Computed values

At the B3PW91 level, tetragonal La$_2$Sn$_2$O$_5$Se$_2$ in No. 139 shows a computed band gap of 1.1 eV.
At the HSE level, hexagonal Na$_3$Sr$_3$Sb$_2$Bi in No. 189 shows a computed band gap of 1.2 eV.
At the r²SCAN level, cubic Tl$_4$MoS$_4$ in No. 215 shows a computed band gap of 0.0 eV.
At the PBEsol0 level, rhombohedral Bi$_3$PTe$_6$ in No. 160 shows a computed band gap of 0.9 eV.